We ran GGA-PBEsol on fcc silver (-2% uniaxial strain along [110]) and found that its electron-phonon mass enhancement parameter λ is 0.122 and its conduction-electron mean free path at 300 K is 53.72 nm. In the lab, unstrained Ag (Fm-3m) shows an electron–phonon coupling constant of 0.1 (point-contact (transport-like) lambda, free-electron model, point-contact spectroscopy).